First-principles data

LAK gives a sheet of HfSnSe2S2 (remark: doubtful: it includes the strain energy of another functional's geometry) a mixing enthalpy ΔH$_{mix}$ with respect to HfSnS$_4$ and HfSnSe$_4$ in the same 2D structure of 3.730 meV/atom.